compound  system  method  remark  ΔE relative to on-surface H [eV]
subsurface interstitial H under the Ni/Si-terminated NiSi(010) surface  axes b < a < c, the most weakly bound atom of an adsorbed layer of 10.4 H atoms/nm² (6 per cell), with the others left on the surface, most stable site up to 2.15 Å deep  RPBE on rescaled rev-vdW-DF2 geometries  the same calculation in rev-vdW-DF2 missed its lab check on pure metals  0.85
H at a subsurface interstitial site of the Si-terminated hexagonal-phase MoSi2(10-11) surface  H coverage 9.8 atoms/nm² (7 per cell), most weakly bound atom at its most stable site 2.15–4.3 Å below the surface, the rest staying adsorbed  RPBE on rescaled rev-vdW-DF2 geometries  the same calculation in rev-vdW-DF2 missed its lab check on pure metals  1.31